{"formula": "irarsite (IrAsS)", "sg": "P213", "xc": "DFT-PBE", "net magnetic moment [μB per atom]": 0.00}
{"formula": "NaTlI2", "sg": "I4/mcm", "xc": "HSE06 with spin-orbit coupling", "calculated band gap [eV]": 1.99}